Calculated properties

Calculations on dissociation of adsorbed cyclo[C(O)CH2CHCHCHCHCH2CH] into cyclo[C(O)CH2CHCHCHCHCHCH]* and H* on Cu(111) with optB88-vdW//rev-vdW-DF2 (remark: the same calculation in rev-vdW-DF2 missed its lab check) yield an activation barrier from the adsorbed reactant of 0.97 eV. Calculations on the reaction SiClOCH3* → CH3O* + SiCl* on Si-terminated NbSi2(10-12) with r2SCAN+rVV10//rev-vdW-DF2 (remark: the same calculation in rev-vdW-DF2 missed its lab check; the barrier may be too low, as DFT didn't follow the whole path) yield an activation barrier from the adsorbed reactant of 0.17 eV. Calculations on CH3C(O)CHC(CH2)O* → CH2C(O)CHC(CH2)O* + H* on Mo(321) with RPBE//rev-vdW-DF2 yield an activation barrier from the adsorbed reactant of 0.75 eV. With RPBE//rev-vdW-DF2, we obtain for dissociation of adsorbed cyclo[CH(O)CH2CH2CHCHCH] into cyclo[CCH(O)CH2CH2CHCH]* and H* on Ru(10-11) an activation barrier from the adsorbed reactant of 0.54 eV. With RPBE//rev-vdW-DF2, we obtain for decomposition of adsorbed CC(O)CHC(C)O to adsorbed CC(O)CHCO and adsorbed atomic carbon on the Rh(211) surface (remark: a much lower path may exist) an activation barrier from the adsorbed reactant of 1.20 eV. With RPBE//rev-vdW-DF2, we obtain for cyclo[CH(O)CHCHCHCH]* → C5H5* + O* on the Ir(211) surface an activation barrier from the adsorbed reactant of 1.40 eV. Calculations on the reaction CHNH2* → CNH2* + H* on Al/Co-terminated CoAl(110) with rev-vdW-DF2 (remark: this method missed its lab check; the saddle is mainly another motion than the bond's breaking) yield an activation barrier from the adsorbed reactant of 0.20 eV. With rev-vdW-DF2, we obtain for the reaction SiCl3F* → SiCl2F* + Cl* on Si-terminated hexagonal MoSi2(10-11) (remark: this method missed its lab check) an activation barrier from the adsorbed reactant of 0.81 eV and an energy of the transition state relative to the gas-phase reactant of 0.40 eV.